DFT results

Task: estimate the HSE06-D3(BJ)//r²SCAN+rVV10 result for the reaction CH3(g) + H* → CH4(g) (abstraction by a radical) at a surface Ge atom on H-covered Ge(001)-2×1 (surface supercell of 2.56 nm²) (remark: r2SCAN+rVV10 missed its lab check on barriers).
Answer: activation barrier relative to the adsorbed state 0.06 eV, E<sub>TS</sub> − E(separated reactants) -0.12 eV, reverse barrier from the adsorbed products 1.66 eV and maximum uphill energy along the full pathway through desorption, from any state to any later one 0.17 eV

Task: estimate the HSE06 on r²SCAN geometries result for the O atom (of those within 4 Å) whose 1s level changes most at an O vacancy holding one H (charge -1; with two electrons trapped on metals) in non-crystalline Ga-Zn oxide of metal composition Ga:Zn = 2:1 (remark: such values missed their lab check; a learned potential made the glass; some sites may ionize in a larger cell; some sites include a lasting rearrangement of the glass).
Answer: mean absolute nuclear quadrupole coupling constant C_Q of oxygen-17 across 26 sites 5.01 MHz, lower end of the range of ¹⁷O C_Q magnitudes across 26 sites 2.39 MHz, maximum absolute nuclear quadrupole coupling constant C_Q of oxygen-17 among 26 sites 6.29 MHz, 1σ spread in the magnitude of C_Q(¹⁷O) across 26 sites 1.02 MHz, mean magnitude of the ¹⁷O quadrupolar coupling constant C_Q over the 11 sites coordinated by 2 Ga and 1 Zn 5.38 MHz and mean magnitude of the ¹⁷O quadrupolar coupling constant C_Q over the 3 sites coordinated by 2 Ga and 2 Zn 3.32 MHz

Task: estimate the r²SCAN with a full core hole result for an O atom (neighbours Ga at 1.83 Å (which has 4 O), Ga at 1.84 Å (4 O), In at 2.27 Å (6 O)) in amorphous indium gallium zinc oxide with an atomic ratio of In:Ga:Zn = 2:2:1 (undefected host, quenched structure no. 8, broadening width 1 eV, energies corrected to reproduce the experimental peak in ZnO) (remark: not checked against measurements; a learned potential made the glass).
Answer: maximum cross-section σ<sub>max</sub> of the 1st of 4 O K-edge absorption peaks 0.78 Mb, maximum cross-section σ<sub>max</sub> of O K-edge absorption peak 2 of 4 0.90 Mb, σ<sub>abs</sub> at the 3rd of 4 O K-edge peaks 0.87 Mb and peak absorption cross section σ<sub>peak</sub> at the oxygen K edge (4th peak out of 4) 0.43 Mb

Q: What does LAK ΔSCF on r²SCAN geometries give for a Zn atom (with a share of the trapped electrons; neighbours O at 1.90 and 1.94 Å; nearest metal Ga at 2.42 Å; 1.59 Å from the defect) at an O vacancy (charge 0; the missing O was bonded to 1 Ga and 3 Zn; nearest metals Zn at 1.6 Å, Ga at 1.6 Å, Zn at 2.4 Å, Zn at 2.4 Å and Ga at 3.2 Å) in non-crystalline Ga-Zn oxide of metal composition Ga:Zn = 1:5 (remark: not checked against measurements; a learned potential made the glass)?
A: The Zn 2p XPS binding energy shift vs. the mean over Zn atoms in the defect-free film is 0.36 eV.

Q: What does r²SCAN on HSE06 geometries give for Hf on Zr's site next to Ti on Zr's site in monoclinic ZrO2 in P21/c (charge -2, spin 1, about C1 symmetry, nucleus: Zr with 7 O at 1.98 to 2.32 Å, 3.93 Å from the atom with the most spin) (remark: hardly checked against measurements for such a metal; the isotropic part lacks core polarization; in a test radical the isotropic part was over 25% off the all-electron value)?
A: The b(⁹¹Zr) (axial hf coupling, A∥ = a + 2b) is 0.46 MHz.

Task: estimate the B3LYP-D4/C-PCM result for the transition state in the aqueous cleavage of the Ga-O bond of Ga(OH)2(H2O)-OSn(OH)3 (a cluster model of an oxide of In, Ga, Zn or Sn, such as IGZO or ITO) by acid hydrolysis with H3O⁺ (3 further explicit waters, etchant at 1 mol/L, hydrolysis; at this point: Ga-O breaks and H transfer).
Answer: length of the Ga–O bond to the leaving group 2.594 Å and magnitude of the imaginary wavenumber 94 cm-1

Task: estimate the r²SCAN+rVV10//rev-vdW-DF2 result for NO* on Mo(110) with C5H5 preadsorbed at 2.3 nm⁻² (A = 1.75 nm²) (remark: the same calculation in rev-vdW-DF2 missed its lab check on clean surfaces; the clean surface's cell may differ in width).
Answer: ΔΔE_ads vs. clean surface (positive = weaker binding) -0.17 eV

Task: estimate the r²SCAN+rVV10 with PBEsol's Born charges and ε∞ result for a perovskite (BaTiO<sub>3</sub>)_8 cell with 1 O missing and Zn occupying 1 of the Ti positions (lowest-energy config. found, zero-stress cell, s.g. Cm, pc axes a ≤ b ≤ c, monodomain, const. strain, 0 K) (remark: this method missed its lab check; the cell is polar, so this may be a frozen ferroelectric's response).
Answer: lowest principal static k-value 29.6, intermediate principal static relative permittivity 76.0 and largest eigenvalue of the static dielectric tensor 95.5

Task: estimate the r²SCAN ΔSCF on r²SCAN+rVV10 geometries result for a C atom (in a molecule with no bond to the surface; bonded to 2 H, N and C; one of 4 alike) of intact adsorbed Hf(NEtMe)4 on β-Si<sub>3</sub>N<sub>4</sub>(0001) surface with 6.0 NH<sub>2</sub> and 6.0 NH groups per nm² (adsorbed at a surface density of 0.67 × 10¹⁴ per cm²) (remark: not checked against measurements).
Answer: C 1s BE shift from C with 2 H, N and C as bonded neighbors in TEMAH vapor -0.53 eV, initial-state C 1s binding-energy shift with respect to C bonded to 2 H, N and C in the gas-phase Hf(NEtMe)4 molecule 0.11 eV and final-state term of the C 1s CLS (total minus initial-state part) relative to C bonded to 2 H, N and C in gaseous TEMAH -0.64 eV

Task: estimate the r²SCAN on HSE06 geometries result for interstitial Si in β-SiC (3C polytype, charge +3, spin 1/2, about C3v symmetry, nucleus: Si with 4 C at 1.81 to 2.01 Å and 1 Si at 2.40 Å, 2.4 Å from the atom with the most spin, mean of 3 alike) (remark: the cell is far too small for this state; the isotropic part lacks core polarization).
Answer: ²⁹Si isotropic hyperfine coupling constant -9.27 MHz and A<sub>dip</sub>(²⁹Si) (A∥ = A<sub>iso</sub> + 2A_dip) -2.95 MHz

Task: estimate the HSE06 result for a substitutional Mg impurity at the Zn site adjacent to a substitutional Cu impurity at the Zn site in wurtzite ZnO (charge +1, spin 1, about C1 symmetry, nucleus: Zn with 4 O at 1.95 to 2.04 Å, 3.31 Å from the atom with the most spin).
Answer: ⁶⁷Zn electric quadrupole coupling e²qQ/h 12.3 MHz, η<sub>EFG</sub> 0.32, N↑ − N↓ in the atom's Voronoi cell 0.003 electrons, s-orbital spin population in the atom's PAW sphere -0.002 electrons, p contribution to the site's PAW-sphere spin magnetisation -0.001 electrons and N<sub>d</sub>↑ − N<sub>d</sub>↓ in the atom's PAW sphere 0.006 electrons

Q: What does r2SCAN give for an O atom (bonded to 2 In and 1 Zn; 2.77 Å from the defect) at interstitial H (charge -1; as H on metal; nearest metals Zn at 1.6 Å, In at 2.0 Å, In at 3.3 Å, In at 3.3 Å and Zn at 3.4 Å) in amorphous indium gallium zinc oxide with an atomic ratio of In:Ga:Zn = 5:1:6 (remark: such values missed their lab check; a learned potential made the glass; usually not the lowest form at this charge)?
A: The electric quadrupole coupling constant C_Q of the O-17 nucleus is -4.49 MHz and the quadrupolar asymmetry is 0.52.